DFT results

r2SCAN+rVV10 predicts that the reaction O-H* + InMe3 → O-InMe2* + CH4 (InMe3 = trimethylindium) at a full inhibitor layer of butanethiol (bound by BuSH + OH* → C4H9S* + H2O; 3.3 per nm²), less one molecule per cell, on a-HfO2 with a surface OH coverage of 6.7 per nm² (slab cell with a surface area of 1.19 nm²) (remark: not checked against measurements; one patch of a glass that a learned potential made) has an apparent activation energy relative to the separated reactants of -0.32 eV, a surface reaction barrier starting from the adsorbed state of 0.73 eV, a ΔE_TS, inhibited minus uninhibited surface, each at its best site of 0.51 eV, a reaction energy from the separated reactants to the adsorbed products of -1.95 eV and a reaction energy to the fully separated products, referenced to the separated reactants of -1.77 eV.